Computed values

We ran r2SCAN+rVV10 on CrTeI (Pmma, #51) (remark: the magnetic order is undecided) and found that its maximum atomic magnetic moment μ_max is 3.21 μB, its μ_0M_s is 0.00 T, its spin polarization ratio at the Fermi energy (absolute value) is 0.0 % and its lowest energy among non-FM spin configurations, referenced to FM is -1 meV per magnetic atom.